First-principles data

| formula | symmetry | system | functional | remark | result | measured |
|---|---|---|---|---|---|---|
| Ru(CO)4 on the Ru/Si-terminated CsCl-type RuSi(110) surface | - | - | rev-vdW-DF2 | this method missed its lab check | energy of adsorption (negative = exothermic) -3.34 eV; reaction energy to form it from solid ruthenium and gaseous CH4, H2O and H2 5.69 eV | - |
| interstitial vanadium inside the layer in free-standing monolayer 2H-WS2 | - | - | r²SCAN+rVV10 | the same atoms are lower as another defect; not checked against measurements | binding energy of the free neutral atom to the sheet (positive if bound) 0.38 eV | - |
| aqueous Si(OH)3-OSiH3 + HF2⁻ reaction (Si–O cleavage, SiO2 cluster model) | - | 1 further explicit water, etchant at 1 mol/L, associative path | LC-ωPBE-D3(BJ)/SMD//B3LYP-D4 | this method missed its lab check; with so few waters the separated reactants lie too high, so the etchant seems too reactive | ΔG‡(25 °C, largest rise from reactants or any earlier minimum) 46.6 kJ mol⁻¹; log₁₀(k_TST/s⁻¹) per bond (25 °C, [etchant] = 1 M) 4.6 | - |
| monoclinic HfO2 | - | hydrogen–tin defect pair (H_i–Sn_Hf), net charge +1 e | r²SCAN | such values missed their lab check | defect-induced change in the 1s binding energy of one oxygen atom 1.1 Å from the center of the defect (initial-state model, relative to the perfect crystal) 2.06 eV; defect-induced change in the 1s binding energy of one oxygen atom 2.0 Å from the center of the defect (initial-state model, relative to the perfect crystal) 0.25 eV; defect-induced change in the 1s binding energy of one oxygen atom 2.1 Å from the center of the defect (initial-state model, relative to the perfect crystal) 0.29 eV; defect-induced change in the 1s binding energy of one oxygen atom 2.2 Å from the center of the defect (initial-state model, relative to the perfect crystal) 0.13 eV; defect-induced change in the 1s binding energy of one oxygen atom 2.6 Å from the center of the defect (initial-state model, relative to the perfect crystal) 0.41 eV; initial-state ΔE_B(O 1s) w.r.t. perfect crystal (avg. of 2 atoms at r = 3.1 Å from defect center, lower-valued of 2 site types at this r) 0.23 eV | - |
| reaction Co(CH2CHCH2)(CO)3(g) + 4 SiH2I2(g) → CoSi2(s) + 2 SiI4(g) + CH3CHCH2(g) + 3 CO(g) + 7/2 H2(g) | - | - | RPBE//rev-vdW-DF2 | this method missed its lab check, putting depositions too far uphill | ΔE_el for the reaction 0.58 eV; ΔG at 200 °C with each gas at 1 bar -2.02 eV; ΔG at 300 °C with each gas at 1 bar -2.51 eV; ΔG at 400 °C with each gas at 1 bar -3.01 eV | - |
| WF6 adsorbed on α-cristobalite SiO2(101) with 2.4 –OSi(CH3)3 and 2.4 –OH per nm² | - | undissociated, 0.61 molecules/nm² | r²SCAN+rVV10 | not checked against measurements; one of several forms of this termination | adsorption energy, defined as E(adsorbate/surface) − E(surface) − E(free adsorbate) -0.37 eV | - |
| lead-doped tetragonal Hf0.5Zr0.5O2 (space group P42/nmc) with Pb on 6.25% of its cation sites and compensating vacancies on 3.12% of its O sites | - | zero pressure, one Hf15Zr15Pb2O62 SQS | HSE | not checked against measurements; the tetragonal cell is distorted, and is tetragonal only on average | pseudocubic lattice parameter, shortest axis 5.119 Å; intermediate pseudocubic lattice parameter 5.131 Å; largest pseudocubic lattice parameter 5.189 Å | - |
| contact between (111)-oriented fcc Cu and (0001)-oriented hcp Ru with an interlayer of 6.8 Cl atoms per nm² | - | stacking from bottom to top, 13:12 coincidence cell, strain ≤ 1.4%, close-packed rows rotated by 16° from one crystal to the next | r²SCAN | an idealized interface | Bader charge transfer per unit area, Cl (positive when the Cl donates electrons) -4.0 e/nm² | - |
| the gas-phase dissociative ionization e⁻ + AlH3(thf) → AlH2(thf)⁺ + H + 2 e⁻ | - | thf: tetrahydrofuran | PBE0-D3(BJ)//ωB97X-D3(BJ) | not checked against measurements | 0 K thermochemical limit for the reaction 8.61 eV | - |
| gas-phase reaction WCl4(NMe2)2 → WCl4(NMe2) + NMe2 | - | - | ωB97M(2)//PBE0-D3(BJ) | not checked against measurements | bond dissociation enthalpy at 298 K 227.5 kJ mol⁻¹ | - |
| Cl on O's site in amorphous In-Ga-Zn oxide (In:Ga:Zn = 1:3:2) | - | - | DD-PBE0 | a learned potential made the glass; not checked against measurements; some of its traps are shallow in r2SCAN, and may ionise in a larger cell | standard deviation of the (+1/-1) charge transition level over sites 0.30 eV | - |
| AlB2-type TiB2 | P6/mmm | - | RPBE | - | lattice constant a 3.049 Å; cell length c 3.248 Å | a = 3.04, c = 3.23 Å (C32) |
| SiHF3(a) → SiF3(a) + H(a) on the Si-terminated (110) face of Mo3Si | - | - | harmonic transition-state theory on RPBE//rev-vdW-DF2 | - | log10 k_f(200 °C) in s⁻¹ 13.0; log10 k_f(300 °C) in s⁻¹ 13.1; log10 k_f(400 °C) in s⁻¹ 13.1; base-10 logarithm of the per-site reverse rate constant in s⁻¹ at 300 °C and unit coverages 12.0; log10 of the reactive sticking coefficient at 300 °C -2.7 | - |
| cubic Y2O3 | Ia-3 | manganese incorporated on the yttrium sublattice, lattice site of multiplicity 8 and Wyckoff letter a, bonded to 6 O, bond lengths averaging 2.28 Å | r²SCAN with HSE06 band edges | less sure for a partly filled d or f shell; the host's gap may be too narrow; this method missed its lab check | (+/0) defect level above the top of the valence band 2.46 eV; (+/0) defect level below the bottom of the conduction band 3.19 eV; (0/-) defect level above the top of the valence band 3.06 eV; (0/-) defect level below the bottom of the conduction band 2.59 eV | - |
| gaseous nBu | - | name: butyl radical | ωB97X-D3(BJ) | - | shortest carbon–carbon bond length 1.491 Å; longest C–C bond 1.531 Å; shortest C–H bond length 1.094 Å; longest bonded C–H distance 1.112 Å | - |
| 2H-MoSe2 (P63/mmc) substitutionally doped with vanadium to 5.0×10²⁰ cm⁻³ (3.12% of the molybdenum sites) | - | layered bulk crystal, periodic neutral dopants, pristine r2SCAN+rVV10 cell, no SOC | TASK on r²SCAN+rVV10 geometries | the same calculation in HSE06 missed its lab check | calculated energy gap change due to doping, between the band edges of host character -0.046 eV | - |
| the 180° domain wall on (010) in polar orthorhombic (Pca21) ZrO2 | - | with the tetragonal pattern kept and the polar layers in register | r²SCAN | not checked against measurements | change in polarisation across the wall, with O crossing the cation plane 135.9 μC cm⁻² | - |
| diamond cubic Si | Fd-3m | Au on Si's site next to N on Si's site, charge -1, Cs symmetry, local vibrational mode: the 2nd highest of 2 | r²SCAN | - | fractional contribution of the defect's nitrogen atom to the kinetic energy of the mode 0.78; maximum kinetic energy distribution (KED) fraction among the 3 silicon atoms 1.84 Å from the defect's nitrogen 0.12; 2nd largest fractional contribution to the mode kinetic energy among the 3 Si neighbours 1.84 Å away from the N of the defect 0.05; squared amplitude of the normalised mass-weighted eigenvector on a Si atom 1.84 Å from the defect N, 3rd largest of 3 such values 0.03; tilt of the defect N atom's oscillation direction away from ⟨111⟩ 21 deg | - |
| B2_ad → 2 B_ad on Ir(111) | - | - | optB88-vdW//rev-vdW-DF2 | the same calculation in rev-vdW-DF2 missed its lab check | energy barrier for the surface reaction from the adsorbed initial state 0.71 eV | - |
| W_5 adsorbed on pristine β-Mo2N(001) | - | - | GGA-PBEsol | the same calculation in r2SCAN+rVV10 missed its lab check; reactions weren't searched for, so a lower one may exist | relative energy of the surface-bond-cleaving geometry versus the lowest-lying intact geometry -0.60 eV | - |
| interstitial Mg atom in hydrogenated amorphous silicon containing 10 at.% hydrogen | - | charge state +2, E_F at midgap, averaged over the lowest-energy site of each cell | PBEsol on r²SCAN geometries | not checked against measurements; a learned potential made the glass; the glass settled further in some cells | E_sol (ref. bulk Mg) 0.30 eV; insertion energy relative to an isolated Mg atom -1.42 eV | - |
| monoclinic Ga2O3 | - | diffusion of interstitial manganese, path: the lowest for long-range travel along one line, charge +2 | r²SCAN | a rival form or path lies close; the supercell may bias an open shell's anisotropy; not checked against measurements | biaxial strain sensitivity of the activation energy for migration, (001) plane, tension positive -98 meV/%; strain derivative of the migration barrier for uniaxial stress along [100] (tensile strain positive) -42 meV/% | - |
| gaseous IrCp(PH3) | - | name: (cyclopentadienyl)(phosphine)iridium | binary-encounter-Bethe (BEB) theory on Hartree-Fock orbitals with an ωB97M-V threshold | not checked against measurements; Hartree-Fock's electronic state may differ from DFT's | total electron-impact ionization cross section at the peak 22.2 Å²; electron energy at which the ionization cross section peaks 70 eV | - |
| the gas-phase ligand exchange SiH3N(CH3)2 + Al(N(CH3)2)3 → SiH2(N(CH3)2)2 + AlH(N(CH3)2)2 | - | - | ωB97X-D3(BJ) | - | entropy change of the reaction at 298 K and 1 bar 11.1 J/(mol K); ΣZPE(products) − ΣZPE(reactants) -0.5 kJ mol⁻¹ | - |